{"formula": "silicon", "case": "nitrogen-carbon pair (N_i–C_Si), charge -1, atom: Si with 1 N at 1.63 Å, 1 C at 1.96 Å and 2 Si at 2.41 Å, 1.6 Å from the defect", "xc": "PBEsol ΔSCF on r²SCAN geometries", "remark": "such values missed their lab check; one k-point can split like atoms by about 0.3 eV; the frozen core may make Si's shifts 10 to 20% too large", "Si 2p core-level shift relative to the perfect crystal [eV]": -0.05}
{"formula": "SiO2/Si(001) stack compressed biaxially by 1.5%", "case": "Si atom (bonded to 4 Si at 2.33 to 2.34 Å; 8.9 Å into the Si from the interface) in a stack", "xc": "HSE06 ΔSCF", "remark": "atoms' shifts narrowly missed their lab check; one small model of the interface; the frozen core made Si's shifts 12% too large in test molecules", "Si 2p binding energy shift relative to the average inside the Si layer [eV]": 0.00}
{"formula": "SiO2/4H-SiC stack with (0001) and (000-1) interfaces (model 2)", "case": "Si atom (bonded to 4 O at 1.59 to 1.62 Å; 4.7 Å into the amorphous SiO2 from the interface at the Si face (0001) of 4H-SiC) in a stack", "xc": "HSE06 ΔSCF", "remark": "atoms' shifts narrowly missed their lab check; one small model of the interface; the frozen core made Si's shifts 12% too large in test molecules; includes this model's interface dipole", "Si 2p binding energy shift relative to the average inside the 4H-SiC [eV]": 2.39}